{"formula": "Ru", "sg": "P6_3/mmc", "case": "isolated 0.64 nm thick (0001) slab, thickness: 3 atomic layers, top-side adsorbate: ordered N at 7.9 atoms/nm², temperature: 300 K, transport direction: [1-100]", "xc": "RPBE on rescaled r²SCAN geometries", "remark": "not checked against measurements", "ballistic-limit G/W [G₀/nm]": 12.3, "ballistic electrical conductance divided by cross-section area [×10¹⁵ S/m²]": 1.47, "per-area ballistic conductance ratio (G/A)/(G/A)_bulk": 1.07, "electrical conductivity normalized to the bulk value for the same constant relaxation time": 0.610, "ballistic conductance ratio G/G_clean (same crystallographic direction)": 0.940}
{"formula": "aqueous cleavage of the Si-Si bond of Si(OSiH3)(SiH3)(OH)-SiH3 (a cluster model of silicon with oxygen) by OH⁻", "case": "associative pathway, 3 additional explicit waters, etchant concentration 1 mol/L", "xc": "PBE0-D3(BJ)/SMD//B3LYP-D4", "remark": "this method missed its lab check", "effective activation Gibbs energy at 25 °C (maximum rise above the lowest preceding minimum, reactants included) [kJ/mol]": 53.6, "log10 of the Eyring rate constant per bond (s⁻¹) at 25 °C and 1 M etchant": 3.4}
{"formula": "polar dissociation of an isolated BH(AsH3) molecule to B(AsH3)⁺ and H⁻ by electron impact", "xc": "B2GP-PLYP-D3(BJ)//ωB97X-D3(BJ)", "remark": "not checked against measurements; a ground state's spin is unsure; a species has a lower, rearranged form; the neutral has a lower form", "reaction threshold energy from thermochemistry at 0 K [eV]": 9.82}
{"formula": "gas-phase EI fragmentation SnClBr2 + e⁻ → [SnBr2]⁺ + Cl + 2e⁻", "xc": "CCSD(T)//ωB97X-D3(BJ)", "remark": "not checked against measurements", "reaction threshold energy from thermochemistry at 0 K [eV]": 11.40}
{"formula": "nickel–tellurium neutral-atom pair in isolation", "case": "lowest electronic state found, relative to the separated-atom limit", "xc": "scalar-relativistic ωB97M-V", "remark": "not checked against measurements", "interaction potential at an internuclear distance of 1.3 Å [eV]": 38.39, "interaction potential at an internuclear distance of 1.4 Å [eV]": 23.43, "interaction potential at an internuclear distance of 1.5 Å [eV]": 13.82, "interaction potential at an internuclear distance of 1.6 Å [eV]": 7.598, "interaction potential at an internuclear distance of 1.8 Å [eV]": 1.015, "interaction potential at an internuclear distance of 2 Å [eV]": -1.492}
{"formula": "amorphous In-Ga-Zn-O (In:Ga:Zn = 5:1:6)", "case": "Zn atom (with a share of the trapped electrons; neighbours O at 1.90, 1.93 and 2.05 Å; nearest metal In at 2.64 Å; 4.1 Å from the defect) at interstitial H (charge -1; as a hydroxyl; nearest metals Zn at 2.1 Å, In at 2.4 Å, Zn at 2.5 Å, Zn at 2.6 Å and Zn at 2.9 Å)", "xc": "LAK on r²SCAN geometries", "remark": "such values missed their lab check; a learned potential made the glass; the structure isn't a minimum in HSE06; it may ionize in a larger cell; metals trap two of the electrons, and in HSE06 such forms are almost never as stable as charge +1; includes a lasting rearrangement of the glass", "⁶⁷Zn NMR quadrupolar coupling parameter C_Q [MHz]": -20.5, "EFG tensor asymmetry": 0.76}
{"formula": "amorphous InGaZnO4 (a-InGaZnO4)", "case": "O atom (neighbours Ga at 1.87 Å (which has 4 O), Ga at 1.92 Å (4 O), In at 2.11 Å (5 O); 2.56 Å from the defect) at an O vacancy (charge +2; the missing O was bonded to 2 In and 2 Ga; nearest metals Ga at 2.2 Å, In at 2.3 Å, Ga at 2.3 Å, In at 2.7 Å and Zn at 3.0 Å)", "xc": "HSE06 on r²SCAN geometries", "remark": "such values missed their lab check; a learned potential made the glass; includes a lasting rearrangement of the glass", "¹⁷O quadrupolar coupling constant C_Q [MHz]": 6.79, "EFG tensor asymmetry": 0.33}
{"formula": "gas-phase reaction TaEtF4 → TaEtF3 + F", "xc": "a collision-limit estimate on ωB97M(2)//PBE0-D3(BJ)", "remark": "not checked against measurements", "maximum possible log10 k∞ at 200 °C, k∞ in s⁻¹": -47.6, "maximum possible log10 k∞ at 300 °C, k∞ in s⁻¹": -36.3, "maximum possible log10 k∞ at 400 °C, k∞ in s⁻¹": -28.3}
{"formula": "elementary step MoOI* + * → MoI* + O* on Mo(110)", "xc": "r²SCAN+rVV10//rev-vdW-DF2", "remark": "this method puts whole depositions too far uphill", "reaction energy with each species adsorbed separately [eV]": -0.08}
{"formula": "the aqueous cleavage of the Ge-Si bond of GeH2(SiH3)-SiH3 (a cluster model of SiGe) by water (helped by H3PO4)", "case": "3 further explicit waters, etchant at 1 mol/L, direct path with no adduct", "xc": "ωB97M-V/SMD//B3LYP-D4", "remark": "this method missed its lab check; ωB97M-V's barriers for Ge and SiGe are far above those from measured etch rates", "gas-phase ΔEel part of the activation Gibbs energy at 25 °C [kJ/mol]": 131.5, "continuum solvation contribution to the Gibbs energy of activation at 25 °C [kJ/mol]": 28.8, "zero-point energy contribution to the Gibbs free energy of activation at 25 °C [kJ/mol]": -6.4, "thermal enthalpy part of the Gibbs energy barrier at 25 °C [kJ/mol]": 0.8, "entropy correction (-TΔS) to the Gibbs activation energy at 25 °C [kJ/mol]": 52.4}
{"formula": "a-SiBCN containing 8 at.% H (Si28B24N54C8H10 cell)", "case": "reaction Si-N + H2 → Si-H + H-N of one molecule with one Si-N bond, one representative bond of length 1.75 Å between the attacked Si (bound to 4 N) and the departing N (bound to 1 B and 2 Si, at 109° and 129° to the bond)", "xc": "r²SCAN+rVV10", "remark": "the glass is a bond-switching model; this glass's gap and easiest reactions may be those of defects", "ΔZPE of the pre-reaction complex (vs. free molecule + bare glass) [eV]": 0.15}
{"formula": "the reaction cyclo[CCCCHCHCH]* → CCHCHCHCC* on Si-terminated tetragonal WSi2(112)", "xc": "rev-vdW-DF2", "remark": "this method missed its lab check; the barrier may be too low, as DFT didn't follow the whole path", "forward activation barrier from the adsorbed reactant [eV]": 2.91}
{"formula": "amorphous In-Ga-Zn-O (In:Ga:Zn = 3:2:1)", "case": "O atom (bonded to 3 In; to 3 In and 1 Zn without the defect; 3.59 Å from the defect) at interstitial H (charge -1; as a hydroxyl; nearest metals Zn at 2.3 Å, Ga at 2.5 Å, In at 2.7 Å, In at 2.7 Å and In at 2.7 Å)", "xc": "r2SCAN meta-GGA", "remark": "such values missed their lab check; a learned potential made the glass; it may ionize in a larger cell; metals trap two of the electrons, and in HSE06 such forms are almost never as stable as charge +1; includes a lasting rearrangement of the glass", "¹⁷O quadrupolar coupling constant C_Q [MHz]": 4.26, "EFG tensor asymmetry": 0.70}
{"formula": "H2S adsorbed on Si(100)-(2×1), with one F on each dimer atom", "case": "coverage 0.85 per nm², intact", "xc": "RPA@PBEsol//r²SCAN+rVV10", "remark": "not checked against measurements", "adsorption energy E_ads (negative = exothermic) [eV]": -0.19}
{"formula": "TiBr4* dissociation to TiBr3* + Br* over Si-terminated TiSi(210) (lattice constants b < c < a)", "xc": "harmonic transition-state theory on r²SCAN+rVV10//rev-vdW-DF2", "remark": "the same calculation in rev-vdW-DF2 missed its lab check on barriers", "log10 of the rate constant of the forward reaction in s⁻¹ at 200 °C": 12.0, "log10 of the rate constant of the forward reaction in s⁻¹ at 300 °C": 12.1, "log10 of the rate constant of the forward reaction in s⁻¹ at 400 °C": 12.2, "log10 of the backward rate constant in site⁻¹ s⁻¹ at 300 °C and unit coverages": 8.6, "common logarithm of the reaction probability per molecule striking the surface from the gas at 300 °C": 0.0}
{"formula": "NH2 adsorbed on Si0.5Ge0.5(100) terminated by OH at every dimer Si and H at every dimer Ge, on alternating sides of the row", "case": "coverage 0.82 per nm², reacted: NH3 (with H from the surface, unbound)", "xc": "ωB97M-V//r²SCAN+rVV10", "remark": "not checked against measurements; one random arrangement of the alloy; other products may be lower", "reaction energy for chemisorption from the gas, with reaction at the surface (negative = exothermic) [eV]": -2.26}
{"formula": "a-SiO2 with a surface OH coverage of 4.1 per nm²", "case": "full inhibitor layer of phenylphosphonic acid (bound by PhPO3H2 + OH* → PC6H6O3* + H2O), lateral cell area 1.45 nm², 3.4 molecules per square nanometre", "xc": "r²SCAN+rVV10", "remark": "one patch of a glass that a learned potential made; the slab has a lower form", "⟨d(O–Si)⟩ for bonds to the surface [Å]": 1.62, "mean Q_Bader of a molecule's largest adsorbed fragment [e]": -0.84, "change in the cell's dipole moment from the uninhibited surface (positive if its positive end points outward) [e Å]": 0.44}
{"formula": "a-HfO2 with a surface OH coverage of 6.7 per nm²", "case": "reaction O-H* + Ru(tmm)(CO)3 → O-Ru(CO)3(tmm·H)* (Ru(tmm)(CO)3 = tricarbonyl(trimethylenemethane)ruthenium) at a full inhibitor layer of acetylacetone (enol) (bound by Hacac + OH* → C5H7O2* + H2O; 3.3 per nm²), 1.19 nm² periodic slab, gas held at 10 Pa", "xc": "transition-state theory on HSE06-D3(BJ)//r²SCAN+rVV10", "remark": "not checked against measurements; a higher saddle may lie on the way; a surface atom is drawn up, over an unknown barrier; an unconfirmed saddle; one patch of a glass that a learned potential made; with estimated vibrations", "base-10 logarithm of the unimolecular rate constant from the adsorbed state in s⁻¹ at 250 °C": -18.0}
{"formula": "alpha-Al2O3", "sg": "R-3c", "case": "Zn atom occupying an Al lattice site (ZnAl), charge 0, spin 1/2, about C1 symmetry, nucleus: O with 3 Al at 1.85 to 1.96 Å and 1 Zn at 1.92 Å, 3.94 Å from the atom with the most spin", "xc": "r²SCAN on HSE06 geometries", "remark": "in a test radical the isotropic part was over 25% off the all-electron value", "isotropic hyperfine interaction with the oxygen-17 nucleus [MHz]": -34.6, "anisotropic ¹⁷O hyperfine coupling constant b (A∥ = a + 2b) [MHz]": -29.2}
{"formula": "gas-phase ligand exchange between IrF6 and SiH2Cl2 to form IrClF5 and SiH2ClF", "xc": "PBE0-D3(BJ) on a saddle from the learned potential OrbMol-v2", "remark": "not checked against measurements; DFT didn't confirm this saddle; strong spin-orbit coupling is left out", "transition-state electronic energy relative to the separated reactants (quartet path, step 1 of 2) [kJ/mol]": 116.0}
{"formula": "α-GaN", "case": "Sc atom occupying a Ga lattice site (ScGa)", "xc": "r²SCAN with HSE06 band edges", "only stable charge state [e]": 0.00}
{"formula": "H/fcc Al(111) (ordered, one H atom per 1×1 cell)", "case": "primitive 2D unit cell of the surface", "xc": "LAK + Boltzmann transport", "remark": "the same calculation in r2SCAN missed its lab check; the layer's order was imposed; the layer has no moiré or disorder to scatter from", "diffusivity of surface scattering, 1 - p (0 if perfectly specular)": 0.994, "excess resistivity × film thickness per surface, thick-film limit [μΩ cm nm]": 9.61}
{"formula": "interstitial H in amorphous In-Ga-Zn-O with an In:Ga:Zn atomic ratio of 1:3:6", "case": "154-atom supercell, sample 1, EF at the CBM, referenced to ½H2", "xc": "HSE06 hybrid DFT", "remark": "a learned potential made the glass; not checked against measurements", "formation energy of the most favorable site in the +1 charge state [eV]": -0.88, "formation energy at the most stable site in charge state -1 (hydride only at charge -1) [eV]": -0.17, "minimum formation energy across sites in the -1 charge state (O–H configuration with two electrons trapped nearby) [eV]": -0.48}
{"formula": "C1 Si3 Y5", "sg": "P6_3/mcm", "case": "at the r2SCAN equilibrium geometry", "xc": "r²SCAN with spin–orbit coupling + Boltzmann transport with a constant mean free path", "remark": "not checked against measurements", "transverse orbital magnetoresistance ratio averaged over three axes for field times mean free path of 100 T nm [%]": 2.8, "transverse orbital magnetoresistance ratio averaged over three axes for field times mean free path of 1000 T nm [%]": 61, "orbital LMR at B × MFP = 100 T nm (mean of three axes) [%]": 1.4, "orbital LMR at B × MFP = 1000 T nm (mean of three axes) [%]": 23}